Simulation summary

According to r2SCAN, Y₄Zn₃In (space group R3̄m, rhombohedral) has a density of 5.84 g/cm³, an energy above competing phases of 17 meV/atom, a cohesive energy of 3.36 eV/atom and a states at Fermi level of 0.87 per eV per atom. At the r2SCAN level, Ta₂Pd₅Pt₅ (space group C2/m, monoclinic) shows a density of 16.88 g/cm³, an energy above competing phases of -12 meV/atom, a cohesive energy of 5.94 eV/atom and a states at Fermi level of 0.45 per eV per atom. At the r2SCAN level, Sc₆Sn₂O (space group P3̄m1, trigonal) shows a density of 4.84 g/cm³, an energy above competing phases of 6 meV/atom, a cohesive energy of 4.89 eV/atom and a states at Fermi level of 0.56 per eV per atom. At the r2SCAN level, rubidium ferrate (Rb₂FeO₄) (space group Pnma, orthorhombic) shows a density of 3.78 g/cm³, an energy above competing phases of -137 meV/atom and a cohesive energy of 4.07 eV/atom.